Calculations on gaseous Ta(SiMe3)F4⁻ (doublet, anion of: tetrafluoro(trimethylsilyl)tantalum) with ωB97X-D3(BJ) yield a Hirshfeld charge of the tantalum atom of 0.50 e, a Hirshfeld charge on the trimethylsilyl ligand of -0.26 e, a min. signed Hirshfeld charge on one F atom of -0.32 e, a maximum Hirshfeld partial charge among the F atoms of -0.31 e, a net Hirshfeld spin population at the Ta site of 0.76 and a Hirshfeld spin population on the trimethylsilyl ligand of 0.10.
Calculations on gaseous MoCl3Br2⁺ (cation of: dibromotrichloromolybdenum) with ωB97M-V//ωB97X-D3(BJ) (remark: a ground state's spin is unsure) yield a ground-state multiplicity of 1.
Calculations on the gas-phase dissociation PhCOOH⁺ → C7H5O2 (SMILES [O]C(=O)c1ccccc1) + H⁺ (parent molecule: benzoic acid) with ωB97M-V//ωB97X-D3(BJ) (remark: not checked against measurements) yield a reaction energy for dissociation at 0 K of 8.85 eV.
Calculations on the carbon–carbon complex (C_{O}–C_{O}) in bixbyite In2O3 (charge +4, C1 symmetry) with HSE06 at r2SCAN's lattice (remark: further local modes may be missing) yield a ⟨d(C–O)⟩ over 2 O neighbours of the defect C closest to O of 1.327 angstrom and a C–C bond length at the defect of 1.381 angstrom.